Simulation summary

[rev-vdW-DF2] reaction Rh(CH2CHCHCH2)(Cp)* + O* → Rh(Cp)* + CH2CHCHCH2O* on Rh(211) precovered with 7.9 O per nm², lateral cell area: 1.78 nm² (remark: this method missed its lab check on clean surfaces' barriers; the layer rearranges into a higher form than its reference, and a lower one may exist): activation energy relative to the separately adsorbed reactants = 2.12 eV
[RPBE//rev-vdW-DF2] NH3* + O* → NH2* + OH* step on the (110) facet of tetragonal-phase MoSi2 with Mo/Si termination: activation energy relative to the separately adsorbed reactants = 1.06 eV
[r²SCAN+rVV10//rev-vdW-DF2] reaction Ru(PhEt)(chd)* + O* → Ru(chd)* + cyclo[C(CH2CH3)(O)CHCHCHCHCH]* on Ru(0001) precovered with 5.0 O per nm², 1.59 nm² cell, PhEt: ethylbenzene, chd: 1,3-cyclohexadiene (remark: the same calculation in rev-vdW-DF2 missed its lab check on clean surfaces' barriers; only an estimate, as no saddle converged): activation energy relative to the separately adsorbed reactants = 2.50 eV
[RPBE//rev-vdW-DF2] the reaction Ir(acac)2* + O* → Ir(acac)* + CH3C(O)2CHC(CH3)O* on Ir(100), acac: acetylacetonate (remark: the saddle is only one stage's, and another may be higher; the barrier may be too low, as DFT didn't follow the whole path; the barrier may be far too high, as the path may not begin at the reactant's lowest pose; DFT didn't follow the whole path; the saddle is mainly another motion than the bond's breaking): activation energy relative to the separately adsorbed reactants = 1.30 eV